Simulation summary

We ran r2SCAN+rVV10 on Cs₂S (dicesium sulfide) [No. 164] and found that its heat of formation is -1.15 eV atom⁻¹. Experiment gives Cs2S (Pnma) a formation enthalpy of -360 kJ/mol, or -1.24 eV/atom (298 K).